Computed values

Compound & Symmetry & Method & Remark & Energy of mixing from MgLa2O4 and ZnLa2O4 in the I4/mmm structure [meV/atom] \\
\hline
MgZnLa4O8 & Cmmm & SevenNet-l3i5 (machine-learned potential) & doubtful: the cell and its end members may not have kept one structure & -0.233 \\